Within DFT-PBE, Co2Ir (P3m1) (uniaxially strained by +1% along [1-100]) is found to have a volume of 12 Å³/atom.

BeS2 (Cccm) (+1.5% (001) biaxial strain) was studied in DFT-PBEsol (remark: without LO-TO splitting), where its highest zone-center phonon frequency equals 746 cm-1.

GaZn2Li2Sb (Pm) was studied in SevenNet-l3i5 (machine-learned potential), where its volume equals 19 Å³/atom.

HgPbS2 (I4/mcm) was studied in PBE0, where its calculated band gap equals 1.1 eV.

NiPt6Si (P4/mmm) was studied in WC, where its density of states within about 0.4 eV of the Fermi level equals 1.116 states/eV per atom.

Mn4KRbAs4 (Cmmm) was studied in DFT-PBE, where its volume equals 23 Å³/atom.

WRuIrCo (Pmmm) (-0.75% uniaxial strain along [100]) was studied in MACE-MPA-0 (machine-learned potential), where its volume equals 14 Å³/atom.

CuNi8V4B2 (I-42m) was studied in DFT-PBE, where its largest spin moment on one atom equals 0.910 μB.

Within DFT-PBEsol, RuTi2 (Fm-3m) is found to have a volume of 17 Å³/atom.

Within DFT-PBE, a 2D form of NbMoTe4 is found to have a density of states within about 0.2 eV of the Fermi level of 0.746 states/eV per atom.

Ge2SbScTe5 (P3m1) was studied in rev-vdW-DF2, where its hole mass (harmonic mean over directions) equals 0.128 m_e.

Within GFN1-xTB (tight binding), GaInN2 (P-4m2) (+1% (001) biaxial strain) is found to have a volume of 15 Å³/atom.

Within DFT-PBE, PdPtCo2 (P4mm) (-1.2% (110) biaxial strain) is found to have a strain normal to the (110) plane of 1.300 %.

Sn3SiO8 (Cmmm) was studied in DFT-PBEsol (remark: without LO-TO splitting), where its highest zone-center phonon frequency equals 781 cm-1.

Within r2SCAN+D3(BJ), alpha-Ge3N4 is found to have a calculated smallest direct gap of 2.899 eV.

CuRh2Mo2 (I4mm) was studied in DFT-PBE, where its volume equals 14 Å³/atom.

SnHg3Hf4O12 (Im-3) was studied in MACE-MPA-0 (machine-learned potential), where its shear modulus (Hill average) equals 58.92 GPa, its Young's modulus (Hill average) equals 158.7 GPa, its elastic constant C11 equals 292.8 GPa, its elastic constant C12 equals 112.4 GPa, its elastic constant C44 equals 44.01 GPa and its Poisson's ratio (Hill average) equals 0.347.

Within PET-OMAD-S (machine-learned potential), MgGeN2 (R3m) (under 10 GPa) is found to have a lowest optical phonon at the zone centre (negative if imaginary) of 133.6 cm⁻¹.

anti-Ruddlesden-Popper Ca4P2O was studied in DFT-PBE, where its lowest optical phonon at the zone centre (negative if imaginary) equals 94.78 cm⁻¹, its mean electronic relative permittivity equals 7.502 and its long-wavelength refractive index (mean over directions) equals 2.739.

Ti2PbBaO6 (I4mm) (+1% (110) biaxial strain) was studied in DFT-PBE, where its lattice constant a equals 5.507 Å, its lattice constant c equals 9.380 Å, its density equals 6.261 g/cm³, its mean distance to the nearest neighbour equals 2.022 Å, its shortest distance from Pb to its first shell of neighbours equals 2.454 Å and its longest distance from Pb to its first shell of neighbours equals 2.484 Å.

Within SevenNet-l3i5 (machine-learned potential), Al8NiCuMo2 (P4/mmm) is found to have a volume of 18 Å³/atom.

Cd2SeTe (P3m1) was studied in r2SCAN+rVV10, where its elastic constant C33 equals 77.00 GPa, its elastic constant C44 equals 11.18 GPa, its Poisson's ratio (Hill average) equals 0.371, its longitudinal speed of sound in a polycrystal equals 3.378 km/s, its transverse speed of sound in a polycrystal equals 1.532 km/s and its elastic Debye temperature equals 162.9 K.

IrCo3Si4 (R3) (+1.5% shear strain between [0001] and [1-100]) was studied in RPBE, where its calculated band gap equals 0.0 eV.

Al6As (R-3m) was studied in DFT-HSE06, where its calculated band gap equals 0.0 eV.